DFT results

Q: What does r2SCAN give for ZrLa₃K₃O₈ [R-3m]?
A: The atomic volume is 18.7 A^3/atom.

Task: estimate the r2SCAN result for NiCaGeN [P4/nmm].
Answer: imaginary dielectric function ε2 (interband only) at 3 eV 8.0 and imaginary dielectric function ε2 (interband only) at 5 eV 5.6

Task: estimate the r2SCAN+rVV10 result for C₈H₄O₄Sn [C2].
Answer: enthalpy of formation -0.49 eV/atom

Task: estimate the r2SCAN+rVV10 result for Y8Ga3Te4Se [R-3m].
Answer: worst-axis ρ0λ 62.4 ×10⁻¹⁶ Ω m²